With ωB97M-V//r2SCAN+rVV10, we obtain for the reaction Sn* + F* + CF3COOH(g) → Sn(CF3COO)* + HF(g) at a top Sn atom (originally bonded to 6 F) on SnF4(001) (1.65 nm² cell) (remark: not checked against measurements) a reaction energy of ligand uptake of 0.05 eV.
Calculations on the reaction Si-O + HF → Si-F + H-O of one molecule with one Si-O bond in amorphous Y2Si2O7 network (TS structure for a 1.67 Å scissile bond chosen as representative, where the attacked silicon has 4 O ligands and the leaving oxygen binds 2 Si at 123° to the bond) with r2SCAN+rVV10 (remark: a learned potential made the glass; other bonds change too; the highest of 2 saddles; the H passes by way of another atom; a higher saddle may lie on the way) yield a QTAIM charge of the attacked Si center of 3.21 e, a partial charge (Bader) on the leaving O of -1.44 e, a partial charge (Bader) on the molecule's F of -0.88 e and a Bader charge of the transferred hydrogen of 0.63 e.
With PBE0-D3(BJ)//ωB97X-D3(BJ), we obtain for the gas-phase dissociative ionization e⁻ + Co(MeCp)(C4H6) → Co(MeCp) + 1,3-C4H6⁺ + 2 e⁻ (ligand: butadiene) (remark: not checked against measurements) a 0 K thermochemical limit for the reaction of 11.13 eV.
With r²SCAN, we obtain for H at an interstitial site in amorphous In-Si-Zn oxide (In:Si:Zn = 3:1:2 at. ratio) (charge state -1, H forms a hydroxyl on an O with three In neighbours (2.14, 2.30, 2.44 Å), nearest other O 2.26 Å from H) (remark: a learned potential made the glass; this method's wavenumbers just missed their lab check) a harmonic O–H bond-stretching wavenumber of 3642 cm-1, an O-H bond length of 0.971 Å and a Bader atomic charge of H of 0.58 e.